Crystal & Space group & System & Method & Result \\
\hline
trigonal AlGa₂SbAs₂ & P3m1 & - & DFT (PBEsol) & mass density 4.871 g cm⁻³; nearest-neighbor distance averaged over all atoms 2.488 Å; lattice constant a 4.126 Å; length of lattice vector c 10.13 Å; Sb-site bond length averaged over the 4 nearest neighbours 2.606 Å \\
A15 V₃Ge & Pm-3n & -0.75% uniaxial strain along [001] & DFT (PBE) & mass density 6.936 g cm⁻³; nearest-neighbor distance averaged over all atoms 2.437 Å; shortest Ge–neighbor distance in the first coordination shell 2.654 Å; longest Ge–neighbour distance in the first coordination sphere 2.666 Å; average strain perpendicular to the loading direction 0.280 % \\
tetragonal Cd₂CaPbO₄ & P4/mmm & - & DFT (PBE) & mass density 7.012 g cm⁻³; nearest-neighbor distance averaged over all atoms 2.323 Å; lattice constant a 4.363 Å; length of lattice vector c 6.669 Å; Pb-site bond length averaged over the 8 nearest neighbours 2.811 Å \\
monoclinic Ge₄S₅Se₂Te & Cm & - & DFT (PBEsol) & mass density 4.867 g cm⁻³; nearest-neighbor distance averaged over all atoms 2.456 Å; lattice constant a 11.81 Å; unit cell dimension b 7.106 Å; length of lattice vector c 7.172 Å; angle β between the conventional lattice vectors a and c 123.4 degrees \\
tetragonal WTaSi₂ & P4/mmm & - & DFT (PBE) & mass density 10.62 g cm⁻³; nearest-neighbor distance averaged over all atoms 2.539 Å; lattice constant a 3.600 Å; length of lattice vector c 5.077 Å; Si-site bond length averaged over the 6 nearest neighbours 2.543 Å \\
Ti2ZnN2 & P4mm & - & DFT (PBE) & mass density 4.132 g cm⁻³; nearest-neighbor distance averaged over all atoms 1.994 Å; lattice constant a 3.922 Å; length of lattice vector c 4.942 Å; d_avg (Zn site to first-shell neighbours) 2.005 Å \\
orthorhombic VAlO₄ & Cmmm & - & r2SCAN meta-GGA & mass density 4.250 g cm⁻³; nearest-neighbor distance averaged over all atoms 1.862 Å; lattice constant a 6.160 Å; unit cell dimension b 6.407 Å; length of lattice vector c 2.810 Å; Al-site bond length averaged over the 6 nearest neighbours 1.899 Å \\
TaSiC2 & P63mc & - & DFT (PBE) & mass density 7.764 g cm⁻³; nearest-neighbor distance averaged over all atoms 1.970 Å; lattice constant a 3.225 Å; length of lattice vector c 11.07 Å; Ta-site bond length averaged over the 4 nearest neighbours 2.088 Å \\